Simulation summary

| Crystal | System | Functional | Remark | Result |
|---|---|---|---|---|
| CH3OH on Ir(111) with 3.9 preadsorbed F atoms per nm² | 1.03 nm² of surface per periodic cell | rev-vdW-DF2 | - | nearest surface Ir distance from adsorbate O 2.12 angstrom; C-H bond length of the adsorbed species 1.10 angstrom; C-O bond length of the adsorbed species 1.45 angstrom; O-H bond length of the adsorbed species 1.02 angstrom |
| gas-phase reaction ReCp(CO)3 → ReCp(CO)2 + CO | - | ωB97M-V//PBE0-D3(BJ) | not checked against measurements | enthalpy of bond dissociation at 298 K 276.7 kJ mol⁻¹; ΔG (298 K, 1 bar) 232 kJ mol⁻¹; ΔG (500 K, 1 bar) 201 kJ mol⁻¹; ΔG (700 K, 1 bar) 170 kJ mol⁻¹ |